Compound & Symmetry & Functional & Result \\
\hline
chalcopyrite ZnGeP2 & I-42d & vdW-DF2 & average electron effective mass 0.04 m0 \\
C$_{22}$H$_{25}$Br$_{2}$NO$_{2}$S$_{2}$Ge & P$\bar{1}$ & rVV10 & hole conductivity effective mass (directional harmonic mean) 3.166 m0; Hill-averaged shear modulus G$_{H}$ 4.06 GPa; Hill-averaged Young's modulus 10.83 GPa; ν$_{VRH}$ 0.333 \\